First-principles data

cubic diamond (C), substitutional Bi atom, charge state +1 by DFT (r2SCAN) => Bi self-force constant (same in all directions) 57.1 eV/Å²